Crystal; Space group; System; Method; Remark; Result
SiO2 on the {0001} faces of 4H-SiC (structural model 4); -; "C atom (bonded to 1 C at 1.64 Å and 3 Si at 1.90 to 1.94 Å; 1.7 Å from the defect's centre; 1.3 Å into the 4H-SiC from the interface at the Si face (0001) of 4H-SiC) at a regular C-C bond with added F (charge -1; 0.2 Å into the 4H-SiC from the interface at the Si face (0001) of 4H-SiC) in a stack"; PBEsol ΔSCF on HSE06 geometries; "atoms' shifts narrowly missed their lab check; one small model of the interface; the passivant doesn't stay bonded at the defect"; "defect-induced shift in the C 1s binding energy of the same atom -0.42 eV; initial-state component of the C 1s CLS vs. the same atom in the defect-free cell -0.44 eV; contribution of final-state screening to the carbon 1s XPS shift compared with the same atom without the defect 0.02 eV"
surface-fluorinated monoclinic ZrO2(-111) (F coverage: 18.0 atoms/nm²); -; "reaction ZrH* + F* + H2(g) → ZrH2* + HF(g) at a top Zr atom (originally bonded to 6 F; already out on the surface, 6.4 Å from its lattice site), with surface reconstruction, 1.33 nm² surface cell"; rev-vdW-DF2//r²SCAN+rVV10; "not checked against measurements; includes a rearrangement of the surface; the surface has many rebuilt forms, and lower ones may exist; the surface is metastable, as it has a lower form"; reaction energy of the ligand uptake step 1.72 eV
zinc-blende Si0.5Ge0.5; -; W_i, ordered alloy, at the energy minimum of the migration path; HSE06; not checked against measurements; isotropic elastic dipole in charge state 0 (positive for lattice expansion) 2.3 eV
non-crystalline In-Zn oxide of metal composition In:Zn = 1:5; -; "nearest metal to an H on metal at an O vacancy holding one H (charge -1; with two electrons trapped on metals)"; LAK ΔSCF on r²SCAN geometries; "not checked against measurements; a learned potential made the glass; most sites may ionize in a larger cell; some sites include a lasting rearrangement of the glass; most sites are probably less stable than at charge +1"; Zn 2p XPS BE shift variability between sites where the probed atom is Zn (1 SD, n = 16) 0.28 eV
cation-codoped polar orthorhombic HfO2 containing Y (6.25% of cation sites) and W (3.12% of cation sites); -; mechanically free, single Hf29Y2WO64 SQS, monodomain, long axis as 1, polarization as 3, sign of P taken from the fluorite reference; HSE06; not checked against measurements; "piezoelectric strain constant d33 -1.7 pm/V; piezoelectric strain constant d31 -5.2 pm/V; piezoelectric strain constant d32 -1.6 pm/V; piezoelectric strain constant d15 -3.9 pm/V; piezoelectric strain constant d24 5.6 pm/V; effective d33,f of a film clamped by its substrate, along c -3.44 pm/V"
GaP; F-43m, No. 216; O solute atom at an P lattice site, coherent TB on (111),, rotation twin, charge state +1, relative to the same bulk site on the lower-energy side of the polar boundary; HSE06 on r²SCAN geometries (VASP); "not checked against measurements; uncertain by about 0.005 eV from the potential step across the fault"; "E_site at d = 1.2 Å from the fault center (cation-face side, hexagonal layer) -0.041 eV; site energy at 2.0 Å from the fault center toward the anion face (cubic stacking) 0.023 eV"
non-crystalline In-Ga oxide of metal composition In:Ga = 3:1; -; "O atom (bonded to 4 In; 2.70 Å from the defect) at interstitial H (charge -1; as H on metal; nearest metals In at 1.7 Å, In at 2.0 Å, In at 3.0 Å, In at 3.3 Å and In at 3.4 Å)"; r2SCAN; "not checked against measurements; a learned potential made the glass; usually not the lowest form at this charge; without the cell's charged background, about 0.2 eV higher per unit of positive charge; with the core hole its sign may differ"; "initial-state chemical shift of the O 1s binding energy from its mean in the defect-free film 0.46 eV; O 1s binding energy shift without final-state effects, relative to the same atom in the absence of the defect -0.37 eV"
quartz (SiO2); P3221, No. 154; (B_Si–Cu_i) defect complex, total spin moment of 1 μB in the -1 charge state and 0 μB in the -2 charge state, with a metastable structure in the -2 charge state; DD-r²SCAN; "one charge is never the lowest (negative U); such values missed their lab check"; full width at half maximum of the emission band at 0 K for hole capture at charge -2 0.68 eV
Ni2Al3; P-3m1; cleavage on the (10-10) plane, D513 structure, cut between atomic planes 1.16 Å apart, with Al outermost on one side and Ni and Al on the other; r2SCAN; -; "cohesive stress at a rigid separation of 1.4 Å 16.1 GPa; cohesive stress at a rigid separation of 1.9 Å 9.53 GPa; cohesive stress at a rigid separation of 2.6 Å 4.36 GPa; cohesive stress at a rigid separation of 3.6 Å 1.15 GPa"
4H-SiC; -; chlorine on the carbon site paired with vanadium on the silicon site, 4H polytype, charge +1, spin 3/2, on the quasi-cubic site of C and the quasi-cubic site of Si, about Cs symmetry, nucleus: V with 4 C at 1.98 to 2.43 Å and 1 Cl at 2.35 Å, part of the defect and with the most spin; r²SCAN on HSE06 geometries; not checked against measurements; CQ(⁵¹V) -4.64 MHz
reaction RuCp2(g) + CH3OH(g) → Ru(s) + 2 CpH(g) + HCHO(g); -; -; r²SCAN+rVV10//rev-vdW-DF2; this method missed its lab check, putting depositions too far uphill; ΔG at 400 °C with each gas at 1 bar 0.11 eV
Zn on Zr's site in amorphous Zr41Si11N48; -; mean over sites; RPBE on r²SCAN geometries; "not checked against measurements; a learned potential made the glass; other atoms move most in some hops; some hops don't start from their lowest state; some hops differ from the host atom's; only 2 sites gave a value; sites were chosen for an easy hop of the host's atom"; vacancy-mechanism activation energy referenced to Zr self-diffusion, ΔEm − Eb with Eb positive for attraction -1.56 eV